DFT results

formula & space group & functional & cell volume per atom [A^3/atom] \\
\hline
Co3 Ni2 O8 & P-1, triclinic & r2SCAN+U & 9.4 \\